Simulation summary

Within B3LYP-D4/C-PCM with 12 explicit outer waters, aqueous [Si(C6H4O2)2(OH)]⁻ (trigonal bipyramidal, singlet, ligand bound by 4 phenolic O; ligand, in any protonation state: catecholate) is found to have a mean bond length from Si to the ligand's phenolic O of 1.749 Å, an average Si–OH bond length of 1.666 angstrom, a count of donated hydrogen bonds to outer-sphere water of 1 and a no. of H-bonds accepted from outer H₂O of 5.